First-principles data

Calculations on NiTa2Te3 (P21/m) with r2SCAN+rVV10 yield a theoretical density of 9.09 g cm⁻³, a decomposition energy ΔEd (compound minus competing phases) of 167 meV/atom, a crystal binding energy relative to isolated atoms of 5.09 eV per atom and an electronic DOS g(EF) of 0.59 per eV per atom.
With r2SCAN+rVV10, we obtain for IrSe2Tl (R-3m) a theoretical density of 10.15 g cm⁻³, a decomposition energy ΔEd (compound minus competing phases) of 62 meV/atom, a crystal binding energy relative to isolated atoms of 4.18 eV per atom and an electronic DOS g(EF) of 0.18 per eV per atom.
Calculations on Hf3Ni2Os3B2 (Pbam) with r²SCAN yield a theoretical density of 15.27 g cm⁻³, a decomposition energy ΔEd (compound minus competing phases) of 64 meV/atom, a crystal binding energy relative to isolated atoms of 7.11 eV per atom and an electronic DOS g(EF) of 0.34 per eV per atom.
Calculations on BaGa2Se6Sn (P1) with PBEsol yield a theoretical density of 5.30 g cm⁻³. Measurements on BaGa2Se6Sn (trigonal, R3) find a density of 5.253 g/cm³ (153 K, X-ray density).
Calculations on TiVCoB2 (Cmmm) with r²SCAN yield a theoretical density of 5.99 g cm⁻³, a decomposition energy ΔEd (compound minus competing phases) of 34 meV/atom, a crystal binding energy relative to isolated atoms of 6.04 eV per atom and an electronic DOS g(EF) of 0.32 per eV per atom.
With PBEsol, we obtain for Bi2CoSc6 (P-62m) a theoretical density of 6.28 g cm⁻³ and an electronic DOS g(EF) of 1.36 per eV per atom.
With r²SCAN, we obtain for HfMo2 (P63/mmc) a theoretical density of 11.41 g cm⁻³, a decomposition energy ΔEd (compound minus competing phases) of 24 meV/atom, a crystal binding energy relative to isolated atoms of 6.02 eV per atom and an electronic DOS g(EF) of 0.52 per eV per atom. Experimentally, HfMo2 (phase not stated) has a density of 11.5 g/cm³ (approximate).
With r²SCAN, we obtain for As3BaCu2Mn2 (P-4m2) a theoretical density of 6.17 g cm⁻³, a decomposition energy ΔEd (compound minus competing phases) of 48 meV/atom, a crystal binding energy relative to isolated atoms of 3.70 eV per atom and an electronic DOS g(EF) of 0.23 per eV per atom.
Calculations on Cs2FeNiO4 (P-1) with r2SCAN+U yield a theoretical density of 5.21 g cm⁻³ and a decomposition energy ΔEd (compound minus competing phases) of 189 meV/atom.
With r2SCAN+rVV10, we obtain for I6Li2Pt (P-31m) a theoretical density of 5.47 g cm⁻³ and a crystal binding energy relative to isolated atoms of 2.72 eV per atom.
With r²SCAN, we obtain for LuSc2Ni3Pb3 (Amm2) a theoretical density of 10.36 g cm⁻³, a crystal binding energy relative to isolated atoms of 4.29 eV per atom and an electronic DOS g(EF) of 0.30 per eV per atom.
Calculations on MgIn2Se4 (R-3m) with r2SCAN+rVV10 yield a theoretical density of 5.01 g cm⁻³, a decomposition energy ΔEd (compound minus competing phases) of -12 meV/atom and a crystal binding energy relative to isolated atoms of 3.47 eV per atom.